An O atom (bonded to 2 In and 2 Zn; 3.34 Å from the defect) at an O vacancy (charge 0; the missing O was bonded to 3 In and 1 Zn; nearest metals In at 1.7 Å, In at 2.2 Å, Zn at 2.3 Å, In at 2.7 Å and Zn at 3.4 Å) in amorphous ternary oxide containing indium and zinc in a mole ratio of 2 to 1 was studied in r²SCAN (remark: such values missed their lab check; a learned potential made the glass; it may ionize in a larger cell), where its ¹⁷O QCC (C_Q) equals 2.14 MHz and its electric field gradient asymmetry parameter equals 0.83.
an Sb atom occupying an W site in amorphous WSi2 (sample mean, one value per site) was studied in r²SCAN (remark: a learned potential made the glass), where its electrons lost by Sb according to Bader charge analysis equals 0.02 e, its Bader volume of Sb equals 19.8 Å³, its magnetic moment of the antimony atom, m(Sb) equals 0 μB and its d_min(Sb–X), X = any neighbouring atom equals 2.61 Å.
the reaction Ir(EtCp)(chd)* + O* → Ir(cyclo[C(CHCH3)CHCHCHCH])(chd)* + OH* on Ir(111) precovered with 5.0 O per nm² (1.61 nm² cell, chd: 1,3-cyclohexadiene) was studied in harmonic transition-state theory on r2SCAN+rVV10//rev-vdW-DF2 (remark: the same calculation in rev-vdW-DF2 missed its lab check on clean surfaces' barriers; an adsorbed state may be short-lived; may be too fast, as any rise to the separated fragments isn't counted), where its 200 °C forward rate constant per site at unit coverages, log10(k/s⁻¹) equals 1.2, its 300 °C forward rate constant per site at unit coverages, log10(k/s⁻¹) equals 3.3 and its 400 °C forward rate constant per site at unit coverages, log10(k/s⁻¹) equals 4.8.
Within HISS, interstitial H near the interface of HfO2 on GaAs(110) (0.0 Å into the GaAs from interface 2, the lower (110) face of GaAs against HfO2, bonded to 1 H at charge +1, bonded to 1 Hf at charge -1) (remark: one site in one model; a metastable level in HSE06; the defect moves or rebonds away from this site; the same calculation in HSE06 missed its lab check) is found to have an energy of the +1/0 transition level relative to the valence-band edge of GaAs of 1.50 eV and an energy of the 0/-1 transition level relative to the valence-band edge of GaAs of 0.60 eV.
An O atom (bonded to 1 Si at 1.58 Å and 1 Hf at 2.07 Å with an angle of 97°; 4.7 Å from the defect's centre; 0.5 Å into the amorphous SiO2 from the interface) at an O vacancy (charge 0; 3.0 Å into the orthorhombic Hf0.5Zr0.5O2 from the interface) in a stack of layer of (100)-oriented o-Hf0.5Zr0.5O2 with an amorphous SiO2 underlayer was studied in HSE06 ΔSCF (remark: atoms' shifts narrowly missed their lab check; one small model of the interface; the alloy is an ordered stand-in; includes this model's interface dipole), where its O 1s core-level shift vs. the average line in pristine orthorhombic Hf0.5Zr0.5O2 equals -0.18 eV.
atomic I on Rh (111) pre-dosed with Me-amd at 2.5 nm⁻² (1.57 nm² cell, Me-amd: N,N'-dimethylacetamidinate) was studied in optB88-vdW//rev-vdW-DF2 (remark: the same calculation in rev-vdW-DF2 missed its lab check on clean surfaces; the clean surface's cell may differ in width), where its ΔE_ads relative to the clean surface (positive = weaker adsorption) equals -0.08 eV.
Anti-site disordering in cubic ScAl (Pm-3m, no. 221) (Bragg–Williams order parameter 0.00, with 1 for perfect order and 0 for complete disorder, initialized ferromagnetically) was studied in r2SCAN on PBEsol geometries (remark: the lattice partly rebuilt itself on relaxing; a cell changed shape, which a film might not allow; this functional tends to overestimate metals' moments; relaxed without spin), where its density of states at the Fermi level equals 0.74 states/(eV atom) and its excess energy per atom over the defect-free crystal equals 0.203 eV/atom.
Within r2SCAN on HSE06 geometries, a W-on-Al substitution in AlN (charge -1, spin 2, about Cs symmetry, nucleus: Al with 4 N at 1.85 to 1.90 Å, 3.17 Å from the atom with the most spin, mean of 2 alike) (remark: sensitive to the k-mesh; the sign means little, as η is near 1) is found to have an aluminum-27 nuclear quadrupole coupling eQV_zz/h of 3.18 MHz.
Within r2SCAN on r2SCAN+rVV10 geometries, a surface Zr atom (bonded to 5 O, and to Cl of the adsorbate; 1.0 Å below the adsorbate-free surface's top heavy atom; one of 2 alike) beside the adsorbed product of the step SiCl3* → SiCl2* + Cl* (earlier: Si2Cl6 dissociates at its bond to SiCl3; SiCl3 = trichlorosilyl) on clean m-ZrO2(-111) (coverage 0.75 × 10¹⁴ cm⁻²) (remark: the product may have lower forms) is found to have a net Bader charge of the zirconium atom in the ground state of 2.63 e, a final-state partial charge on Zr from Bader analysis, including the charge of the core hole of 2.67 e and a range (max − min) of Zr 3d5/2 shifts over like atoms in the initial-state approximation of 0.06 eV.
An O atom (bonded to C; O-C 1.14 Å; one of 2 alike) of intact adsorbed Mo(CO)6 on bare MgO(100) (coverage 0.71 per nm²) was studied in HSE06 ΔSCF on r2SCAN+rVV10 geometries (remark: not checked against measurements; a bond of the surface opens), where its core-level O 1s binding-energy shift relative to O bonded to C in gaseous hexacarbonylmolybdenum equals -1.79 eV.
Ti5Si3-on-Ti5Si3(0001) thermal ALD (Si/Ti-terminated starting surface, TiF4 pulse then SiH3CH3 pulse) (doses: 10 Pa for 2 s then 100 Pa for 10 s, with 5 s purges) was studied in a mean-field microkinetic model on optB88-vdW//rev-vdW-DF2 (worse than guessing on published processes) (remark: this model missed its lab check; saturation is unsure, as dense layers rebuild the surface; no growth of Ti5Si3, with solid TiF3 favoured; that may be false, as this functional puts deposition too far uphill), where its net areal density of Si atoms added per cycle at 100 °C equals 0.00 atoms/nm² and its net areal density of Ti atoms added per cycle at 100 °C equals 0.00 atoms/nm².
Pd on Ga's site in zinc-blende GaP (F-43m) (net spin 3 μB at charge 0 and 2 μB at charge -1) was studied in r²SCAN (remark: the spin is unsure; such energies were too low in their lab check), where its vertical PL energy, conduction band electron captured by the defect at q = 0 equals 1.07 eV, its vertical optical ionization energy, electron to the conduction band, initial charge state -1 equals 1.40 eV, its vertical luminescence energy for valence-band hole capture, initial defect charge -1 equals 0.45 eV and its vertical absorption energy for exciting a valence band electron to the defect at charge 0 equals 0.78 eV.
The band of the bend of SiH bonded to two Cl and Ge (the lower in wavenumber of 2 such; one mode per cell) at the reacting site after the step SiH2Cl2(g) → SiHCl2* + H* (at the two atoms of one dimer (bare Ge and bare Ge)) on clean 2×1-reconstructed Ge(001) surface (2.6 nm² per periodic cell) was studied in GGA-PBEsol (remark: not checked against measurements; the product may have lower forms; rough, from few k-points), where its infrared band strength per cell, summed over the two in-plane axes equals 120 km/mol.
Within HSE06, an Y-on-Ge substitution adjacent to an O vacancy in alpha-quartz GeO2 (charge 0, spin 1/2, about C1 symmetry, nucleus: O with 2 Ge at 1.75 to 1.77 Å, 1.77 Å from the atom with the most spin) (remark: this charge is never the stable one) is found to have an oxygen-17 hyperfine interaction tensor eigenvalue closest to zero of -5.71 MHz, a ¹⁷O HFC principal value A_ii (second largest in magnitude) of -6.80 MHz, a ¹⁷O principal hyperfine coupling constant (largest in magnitude) of -52.8 MHz and a core correction A_1c to the ¹⁷O Fermi-contact hyperfine coupling of 12.4 MHz.
Within HSE06 + one-dimensional multiphonon theory, a N-on-O substitution in ordered Hf0.5Zr0.5O2 (Pc, no. 7) (O site, CN = 2 Hf + 1 Zr, ⟨d⟩ = 2.11 Å, M = 1 μB (q = +2) and 0 μB (q = +1), metastable geometry for q = +1) (remark: other routes probably dominate; such values missed their lab check badly, and real capture can be far faster) is found to have a direct MPE electron capture cross section at 300 K (initial charge +2) of 1e-24 cm², a direct MPE electron capture cross section at 450 K (initial charge +2) of 2.2e-23 cm² and a nonradiative electron capture coefficient at 300 K, direct multiphonon emission, for a center initially in charge state +2 of 8.7e-18 cm³/s.
Within rev-vdW-DF2, Si2Cl6 on clean Pd(111) (coverage 0.95 per nm², reacted: split into SiCl3 (on Pd), 2 × Cl (on Pd) and SiCl (on Pd), 1 Si-Si and 2 Si-Cl bonds opened) (remark: the same calculation in r2SCAN+rVV10 missed its lab check; other products may be lower) is found to have an energy of reactive adsorption from the gas phase, negative for exothermic adsorption of -3.99 eV.